First-principles data

Within r²SCAN+SOC, Ti incorporated on the Nb sublattice (TiNb) (site 3 of 3) in Ta7Nb5 (Cmmm, no. 65) (1 in 10) is found to have a N(E) within ~0.4 eV of EF of 1.350 states/eV per atom.
MnNi3 (R-3m, no. 166) was studied in HSE06, where its N(E) within ~0.4 eV of EF equals 0.320 states/eV per atom, its degree of spin polarisation around EF equals -38.45 % and its largest on-site spin moment equals 3.881 μ_B. In the lab, MnNi3 (Cu3Au type, ordered, Pm-3m) shows an ordered moment of 3.18 μB (for Mn, 298 K, neutron diffraction).
Within PBEsol, GdVO3 (Pnma, no. 62) (remark: not the ground state) is found to have a N(E) within ~0.4 eV of EF of 0.891 states/eV per atom, a degree of spin polarisation around EF of 6.92 % and a largest on-site spin moment of 6.864 μ_B.
Within r²SCAN-L, ZrPd14Sn (P4/mmm) is found to have a N(E) within ~0.4 eV of EF of 0.974 states/eV per atom.
Within HSE06, a neutral Al vacancy in Cu5AlP (P4/mmm) (28-atom cell) is found to have a N(E) within ~0.4 eV of EF of 0.236 states/eV per atom.
As incorporated on the N sublattice (AsN) (site 3 of 4) in In5GaN4Sb2 (Cm, no. 8) (12.5% As) was studied in r²SCAN+SOC, where its N(E) within ~0.4 eV of EF equals 0.122 states/eV per atom.
Within SG4, a neutral Se-on-Ni antisite defect (SeNi) in RhNi3Se8 (P-3m1, no. 164) (36-atom cell) is found to have a N(E) within ~0.4 eV of EF of 0.450 states/eV per atom.
Within HSE06, Sn incorporated on the Al sublattice (SnAl) (site 2 of 4) in Sr3MgAl8 (R3m, no. 160) (1 in 32) (remark: doubtful) is found to have a N(E) within ~0.4 eV of EF of 0.456 states/eV per atom.
Within HSE06, a neutral Cu vacancy (next to 10 Cu and 2 Rh) in RhCu7 (Fm-3m) (32-atom cell) is found to have a N(E) within ~0.4 eV of EF of 0.316 states/eV per atom.
Ta4MoSi3C8 (P3m1, no. 156) was studied in r²SCAN+SOC, where its N(E) within ~0.4 eV of EF equals 0.400 states/eV per atom.
Within PBEsol, Ra2YOsO6 (Fm-3m) (remark: not the ground state; doubtful: the moment doesn't fit the electron count, so bands are partly filled on this k-mesh) is found to have a N(E) within ~0.4 eV of EF of 0.298 states/eV per atom, a degree of spin polarisation around EF of 38.34 % and a largest on-site spin moment of 1.357 μ_B.
A neutral S-site vacancy (VS) (site 2 of 4) in Mg3Pb4S7 (R-3m, no. 166) (42-atom cell) was studied in PBEsol, where its N(E) within ~0.4 eV of EF equals 0.078 states/eV per atom.
Ti incorporated on the Y sublattice (TiY) in YFeSi (P4/nmm, no. 129) (1 in 8) was studied in OFR2, where its N(E) within ~0.4 eV of EF equals 0.798 states/eV per atom.
Within PBEsol, Sc3SnO (C2/m, no. 12) is found to have a N(E) within ~0.4 eV of EF of 0.868 states/eV per atom.
A neutral Ge-site vacancy (VGe) (next to 5 Ge, 3 Nb and 2 Ta) in ordered Ta0.5Nb0.5Ge2 (C2/m, no. 12) (48-atom cell) was studied in r²SCAN+SOC, where its N(E) within ~0.4 eV of EF equals 0.363 states/eV per atom.
Hf3Ta2S5Se5 (P3m1, no. 156) was studied in LDA, where its N(E) within ~0.4 eV of EF equals 0.339 states/eV per atom.
Within GAM, Pb incorporated on the Bi sublattice (PbBi) in Ba5Sn2Bi (Fmmm, no. 69) (1 in 4) is found to have a N(E) within ~0.4 eV of EF of 0.806 states/eV per atom.
Pt substituting for Au in CaY2Au2CuIn3 (Cm) (1 in 6) was studied in r2SCAN, where its N(E) within ~0.4 eV of EF equals 0.457 states/eV per atom.
Fe incorporated on the Cr sublattice (FeCr) in La2Cr2C3 (C2/m, no. 12) (1 in 8) was studied in r²SCAN+rVV10, where its N(E) within ~0.4 eV of EF equals 0.649 states/eV per atom.
PtAl4Ga (P4/mmm, no. 123) was studied in optB86b-vdW, where its N(E) within ~0.4 eV of EF equals 0.267 states/eV per atom.
Within r2SCAN, a neutral Ge-on-Pd antisite defect (GePd) (4-fold site) in CaPd2GaGe (P4/nmm, no. 129) (30-atom cell) is found to have a N(E) within ~0.4 eV of EF of 0.459 states/eV per atom.
Within PBEsol, Co incorporated on the Nb sublattice (CoNb) (4-fold site) in tetragonal Nb4N3 (25% Co) is found to have a N(E) within ~0.4 eV of EF of 0.707 states/eV per atom.
Within HISS, SrCaPd6Ga (Cm, no. 8) is found to have a N(E) within ~0.4 eV of EF of 0.234 states/eV per atom and a mixing energy relative to Ca2Pd6Ga and Sr2Pd6Ga in the C2/m structure of 2.619 meV/atom.
Ti incorporated on the Fe sublattice (TiFe) (12-fold site) in ε-Fe5Al8 (1 in 10) was studied in HSE03, where its N(E) within ~0.4 eV of EF equals 0.300 states/eV per atom, its degree of spin polarisation around EF equals -13.16 %, its total spin magnetic moment of the cell equals 21.69 μ_B and its largest on-site spin moment equals 2.964 μ_B.